{"formula": "stannite Cu2HgSiTe4", "sg": "I-42m", "case": "(101) surface, ending in half a plane of Hg over Te, from the bulk band edges", "xc": "HSE06", "electron affinity (EA) [eV]": 4.01}
{"formula": "KScO2", "sg": "R-3m, no. 166", "case": "Mg on the Sc site (Mg_Sc)", "xc": "r2SCAN with HSE06 band edges", "remark": "further charges may be stable", "charge-state transition level (0/1-) referenced to the VBM [eV]": 1.05, "charge-state transition level (0/1-) under the CBM [eV]": 4.31}